Calculations on KTlReBr6 in P-31c with r2SCAN+rVV10 shifted to the HSE06 gap yield a static refractive index n(0) of 2.03, a high-frequency dielectric constant of 4.12, a 589 nm refractive index of 2.16, a static electronic birefringence of 0.008, a birefringence Δn at 589 nm of 0.014 and a direct absorption edge (α = 1 μm⁻¹) of 2.74 eV.
Calculations on K2Ba(NO2)4 in No. 12 with r2SCAN shifted to the HSE06 gap yield a static refractive index n(0) of 1.62, a high-frequency dielectric constant of 2.63, a 589 nm refractive index of 1.65, a static electronic birefringence of 0.209, a birefringence Δn at 589 nm of 0.221 and an Abbe number of 34.
Calculations on C11H19ClN2Pd in P-1 with r2SCAN+rVV10 shifted to the HSE06 gap yield a static refractive index n(0) of 1.78, a high-frequency dielectric constant of 3.16, a 589 nm refractive index of 1.82, a static electronic birefringence of 0.226, a birefringence Δn at 589 nm of 0.260 and an Abbe number of 23.
Calculations on RbGeNbS5 in No. 2 with r2SCAN+rVV10 shifted to the HSE06 gap yield a static refractive index n(0) of 2.70, a high-frequency dielectric constant of 7.32, a 589 nm refractive index of 2.85, a static electronic birefringence of 0.729, a birefringence Δn at 589 nm of 0.584 and a direct absorption edge (α = 1 μm⁻¹) of 1.54 eV.
Calculations on CuGa2AsSe2 in I-4m2 with r2SCAN shifted to the HSE06 gap yield a static refractive index n(0) of 3.07, a high-frequency dielectric constant of 9.43, a 589 nm refractive index of 3.39, a static electronic birefringence of 0.072, a birefringence Δn at 589 nm of 0.175 and a direct absorption edge (α = 1 μm⁻¹) of 0.91 eV.
With r2SCAN+rVV10 shifted to the HSE06 gap, we obtain for Ba2SrPbS4 in No. 74 a static refractive index n(0) of 2.36, a high-frequency dielectric constant of 5.55, a 589 nm refractive index of 2.51, a static electronic birefringence of 0.024, a birefringence Δn at 589 nm of 0.035 and an Abbe number of 12.
With r2SCAN+U+rVV10 shifted to the HSE06 gap, we obtain for (NH4)2Co(H2P2O7)2·2H2O in No. 2 a static refractive index n(0) of 1.55, a high-frequency dielectric constant of 2.40, a 589 nm refractive index of 1.56, a static electronic birefringence of 0.044, a birefringence Δn at 589 nm of 0.045 and an Abbe number of 80.
Calculations on Ac(BH4)3 in Fm-3c with r2SCAN shifted to the HSE06 gap yield a static refractive index n(0) of 1.52, a high-frequency dielectric constant of 2.31, a 589 nm refractive index of 1.54, an Abbe number of 41, a direct absorption edge (α = 1 μm⁻¹) of 6.56 eV and a theoretical absorption threshold measured from the band-gap energy of 0.00 eV.
Calculations on C26H34Cl2N6O4 in No. 2 with r2SCAN+rVV10 shifted to the HSE06 gap yield a static refractive index n(0) of 1.82, a high-frequency dielectric constant of 3.30, a 589 nm refractive index of 1.89, a static electronic birefringence of 0.480, a birefringence Δn at 589 nm of 0.582 and an Abbe number of 14.
Calculations on C12H10Br2N2Zn in No. 2 with r2SCAN+rVV10 shifted to the HSE06 gap yield a static refractive index n(0) of 1.90, a high-frequency dielectric constant of 3.63, a 589 nm refractive index of 2.02, a static electronic birefringence of 0.273, a birefringence Δn at 589 nm of 0.372 and an Abbe number of 8.3.
Calculations on Cr2OCl2 in Fddd with r2SCAN+U shifted to the HSE06 gap yield a static refractive index n(0) of 1.91, a high-frequency dielectric constant of 3.66, a 589 nm refractive index of 1.96, a static electronic birefringence of 0.035, a birefringence Δn at 589 nm of 0.036 and an Abbe number of 25.
Calculations on Li4Mn3FeO8 in No. 166 with r2SCAN+U shifted to the HSE06 gap yield a static refractive index n(0) of 2.34, a high-frequency dielectric constant of 5.47, a 589 nm refractive index of 3.56, a static electronic birefringence of 0.272, a birefringence Δn at 589 nm of 0.282 and a direct absorption edge (α = 1 μm⁻¹) of 2.08 eV.
Calculations on ordered TlI0.8Cl0.2 in No. 79 with r2SCAN+rVV10 shifted to the HSE06 gap yield a static refractive index n(0) of 2.35, a high-frequency dielectric constant of 5.52, a 589 nm refractive index of 2.53, a static electronic birefringence of 0.003, a birefringence Δn at 589 nm of 0.005 and a direct absorption edge (α = 1 μm⁻¹) of 2.75 eV.
With r2SCAN shifted to the HSE06 gap, we obtain for Na3PuO4(O2) in No. 14 a static refractive index n(0) of 1.98, a high-frequency dielectric constant of 3.90, a 589 nm refractive index of 2.12, a static electronic birefringence of 0.061, a birefringence Δn at 589 nm of 0.189 and a direct absorption edge (α = 1 μm⁻¹) of 2.69 eV.
With r2SCAN+rVV10 shifted to the HSE06 gap, we obtain for InSbSe in No. 8 a static refractive index n(0) of 2.90, a high-frequency dielectric constant of 8.39, a 589 nm refractive index of 3.43, a static electronic birefringence of 0.186, a birefringence Δn at 589 nm of 0.415 and a direct absorption edge (α = 1 μm⁻¹) of 1.95 eV.
Calculations on CuGa5Te8 in No. 111 with r2SCAN+rVV10 shifted to the HSE06 gap yield a static refractive index n(0) of 3.17, a high-frequency dielectric constant of 10.1, a 589 nm refractive index of 3.61, a static electronic birefringence of 0.096, a birefringence Δn at 589 nm of 0.543 and a direct absorption edge (α = 1 μm⁻¹) of 1.21 eV.
With r2SCAN shifted to the HSE06 gap, we obtain for NpZr3N6 in No. 148 a static refractive index n(0) of 2.92, a high-frequency dielectric constant of 8.52, a 589 nm refractive index of 3.18, a static electronic birefringence of 0.020, a birefringence Δn at 589 nm of 0.035 and a direct absorption edge (α = 1 μm⁻¹) of 2.66 eV.
Calculations on Na3Ca3IO8 in No. 166 with r2SCAN shifted to the HSE06 gap yield a static refractive index n(0) of 1.70, a high-frequency dielectric constant of 2.88, a 589 nm refractive index of 1.73, a static electronic birefringence of 0.037, a birefringence Δn at 589 nm of 0.035 and a direct absorption edge (α = 1 μm⁻¹) of 2.73 eV.
With r2SCAN shifted to the HSE06 gap, we obtain for Sn2P2S6 in Pc a static refractive index n(0) of 2.61, a high-frequency dielectric constant of 6.81, a 589 nm refractive index of 2.82, a static electronic birefringence of 0.089, a birefringence Δn at 589 nm of 0.117 and an Abbe number of 9.3. Experimentally, it has a refractive index of 2.8 (single crystal, at 1313 nm).
With r2SCAN shifted to the HSE06 gap, we obtain for YCuSe2 in No. 12 a static refractive index n(0) of 2.79, a high-frequency dielectric constant of 7.78, a 589 nm refractive index of 3.19, a static electronic birefringence of 0.070, a birefringence Δn at 589 nm of 0.199 and a direct absorption edge (α = 1 μm⁻¹) of 2.52 eV.
With r2SCAN+rVV10 shifted to the HSE06 gap, we obtain for NbOTe4Cl4 in No. 2 a static refractive index n(0) of 2.82, a high-frequency dielectric constant of 7.95, a 589 nm refractive index of 3.33, a static electronic birefringence of 0.428, a birefringence Δn at 589 nm of 0.716 and a direct absorption edge (α = 1 μm⁻¹) of 1.25 eV.
Calculations on Pd2SBr2 in No. 141 with r2SCAN+rVV10 shifted to the HSE06 gap yield a static refractive index n(0) of 2.46, a high-frequency dielectric constant of 6.07, a 589 nm refractive index of 2.91, a static electronic birefringence of 0.349, a birefringence Δn at 589 nm of 0.685 and a direct absorption edge (α = 1 μm⁻¹) of 2.35 eV.
With r2SCAN+rVV10 shifted to the HSE06 gap, we obtain for GdPdBi in F-43m a static refractive index n(0) of 4.43, a high-frequency dielectric constant of 19.6, a 589 nm refractive index of 4.53, a direct absorption edge (α = 1 μm⁻¹) of 0.57 eV, a theoretical absorption threshold measured from the band-gap energy of 0.23 eV and a direct absorption edge (α = 10 μm⁻¹) of 1.17 eV.
With r2SCAN shifted to the HSE06 gap, we obtain for Cu3Ti2Ta2O12 in C2/m a static refractive index n(0) of 2.29, a high-frequency dielectric constant of 5.22, a 589 nm refractive index of 2.38, a static electronic birefringence of 0.022, a birefringence Δn at 589 nm of 0.028 and an Abbe number of 18.
Calculations on K3Pr2TbSe6 in No. 12 with r2SCAN+rVV10 shifted to the HSE06 gap yield a static refractive index n(0) of 2.29, a high-frequency dielectric constant of 5.24, a 589 nm refractive index of 2.45, a static electronic birefringence of 0.138, a birefringence Δn at 589 nm of 0.192 and an Abbe number of 9.8.
With r2SCAN shifted to the HSE06 gap, we obtain for TlNdMo2O8 in No. 126 a static refractive index n(0) of 2.09, a high-frequency dielectric constant of 4.37, a 589 nm refractive index of 2.15, a static electronic birefringence of 0.033, a birefringence Δn at 589 nm of 0.038 and an Abbe number of 25.
Calculations on Gd4O4Se3 in No. 38 with r2SCAN shifted to the HSE06 gap yield a static refractive index n(0) of 2.72, a high-frequency dielectric constant of 7.38, a 589 nm refractive index of 3.35, a static electronic birefringence of 1.129, a birefringence Δn at 589 nm of 2.372 and a direct absorption edge (α = 1 μm⁻¹) of 2.32 eV.
Calculations on C3H16Cd2N2O14S3 in No. 2 with r2SCAN+rVV10 shifted to the HSE06 gap yield a static refractive index n(0) of 1.61, a high-frequency dielectric constant of 2.59, a 589 nm refractive index of 1.62, a static electronic birefringence of 0.013, a birefringence Δn at 589 nm of 0.013 and an Abbe number of 77.
Calculations on InGeBr3 in No. 63 with r2SCAN+rVV10 shifted to the HSE06 gap yield a static refractive index n(0) of 2.57, a high-frequency dielectric constant of 6.62, a 589 nm refractive index of 2.86, a static electronic birefringence of 0.134, a birefringence Δn at 589 nm of 0.262 and a direct absorption edge (α = 1 μm⁻¹) of 2.62 eV.
Calculations on SrMg5P4 in No. 164 with r2SCAN shifted to the HSE06 gap yield a static refractive index n(0) of 2.72, a high-frequency dielectric constant of 7.40, a 589 nm refractive index of 3.00, a static electronic birefringence of 0.070, a birefringence Δn at 589 nm of 0.122 and a direct absorption edge (α = 1 μm⁻¹) of 2.75 eV.
With r2SCAN shifted to the HSE06 gap, we obtain for Y2OSe2 in No. 72 a static refractive index n(0) of 2.52, a high-frequency dielectric constant of 6.34, a 589 nm refractive index of 2.69, a static electronic birefringence of 0.191, a birefringence Δn at 589 nm of 0.269 and a direct absorption edge (α = 1 μm⁻¹) of 2.69 eV.
Calculations on Fr2GaF5 in No. 123 with r2SCAN shifted to the HSE06 gap + spin-orbit coupling yield a static refractive index n(0) of 1.49, a high-frequency dielectric constant of 2.21, a 589 nm refractive index of 1.50, a static electronic birefringence of 0.008, a birefringence Δn at 589 nm of 0.009 and an Abbe number of 78.